Computed values

## tetragonal Ag11Cu4SbTa4Te20 in P-4
r2SCAN+rVV10 results
crystallographic density D_x: 6.78 g/cc
energy relative to the most stable decomposition products: 46 meV/atom
cohesive energy per atom: 3.61 eV/atom
density of states at the Fermi energy: 0.33 per eV per atom

## trigonal Al4C9Nb4Si2 in P-3m1
DFT (r2SCAN) results
G: 163 GPa
elastic modulus (E): 397 GPa

## rhombohedral Al3SbTe3 in R3m
a fit to the RPA's screening (on r2SCAN's bands) results
inverse range of the dielectric screening: 1.14 Å⁻¹

## NiCu16ZnGe6 in Pm, (001) surface
RPBE results
ΔE_H (RPBE): -0.18 eV

## orthorhombic Cs2Cu2S4Th in Pnnm, (100) surface plane
DFT (r2SCAN) results
surface energy γ: 0.28 J/m2

## SbB3O6 in P213
DFT (r2SCAN) results
average volume per atom: 39.9 A^3/atom

## monoclinic BiNb2S4Sn in P21/c
r2SCAN+rVV10 results
E_form: -0.92 eV/atom

## K2TaNbO6 in P4/mmm, (001) surface
DFT (r2SCAN) results
surface energy γ: 1.10 J/m2

## triclinic CuFe5O9 in P-1
r2SCAN+U results
E_form: -1.52 eV/atom

## monoclinic GaLiMg2N4Sr2 in P21/m
hybrid DFT (HSE06) results
computed smallest direct gap: 2.99 eV
computed E_gap with SO coupling: 2.97 eV

## rhombohedral AcO in R3m
r2SCAN+rVV10 results
crystallographic density D_x: 8.78 g/cc
cohesive energy per atom: 6.34 eV/atom
density of states at the Fermi energy: 0.192 per eV per atom

## Ca7Ta16TeO48 in I-42m, gap: HSE06, wavelength: 589, thickness: 500
an independent-particle absorption spectrum (r2SCAN, shifted to HSE06's gap) results
computed absorption onset offset E_onset − E_g: 1.87 eV
index of refraction n for 589 nm light: 2.27
refractive-index anisotropy at 589 nm: 0.081

## Hf10Ga7 in P-31m, (10-11) surface
DFT (r2SCAN) results
WF: 3.76 eV

## rhombohedral Fe3PdZr2 in R-3m, (10-14) surface plane
DFT (r2SCAN) results
surface energy γ: 2.26 J/m2

## Hf3Ge2SiO12 in C2/c
DFT (r2SCAN) results
crystallographic density D_x: 8.20 g/cc
energy relative to the most stable decomposition products: 29 meV/atom
cohesive energy per atom: 6.65 eV/atom

## tetragonal LiMn3Sb2 in P4/nmm
DFT (r2SCAN) results
area-averaged γ of the equilibrium crystal shape (ECS): 0.46 J/m2
percentage area of the main crystallographic form in the equilibrium habit: 51 %
flatness of the Wulff polyhedron: 2.09
degree of elongation of the equilibrium particle shape: 1
sphericity of the Wulff shape: 0.76
5 nm particle formation energy: -0.212 eV/atom

## monoclinic Al7GaN8 in Cm
DFT (r2SCAN) results
average volume per atom: 10.5 A^3/atom

## monoclinic Ca7F15GdO in Pm
a learned potential, on a structure that the potential relaxed and DFT didn't results
equilibrium volume V_0 from ML force field relaxation only (no DFT relaxation): 12.40 A^3/atom
formation energy from a machine-learning potential on its own relaxed structure without DFT relaxation: -4.174 eV/atom
ML-potential decomposition energy (negative if stable, structure relaxed by the potential and not by DFT): 75 meV/atom

## InSe in C2/m
rev-vdW-DF2 results
E_form: -0.45 eV/atom
expt.: InSe (phase not stated): formation enthalpy -0.6115 eV/atom (powder, 298.15 K, uncertainty 13 kJ/mol, auxiliary data not documented, oxygen combustion calorimetry)

## cubic O4Ru in I-43m
hybrid DFT (HSE06) results
computed smallest direct gap: 3.50 eV

## tetragonal Bi8Cu5La6Li in I-4
r2SCAN+rVV10 results
average volume per atom: 25.4 A^3/atom

## triclinic KNb13O33 in P1
hybrid DFT (HSE06) results
computed band gap: 3.49 eV

## tetragonal In5Mg3Te12Tl in I-4
r2SCAN+rVV10 results
computed band gap: 1.20 eV

## rhombohedral BaBiSn2 in R-3m, (01-12) surface plane
r2SCAN+rVV10 results
surface energy γ: 0.58 J/m2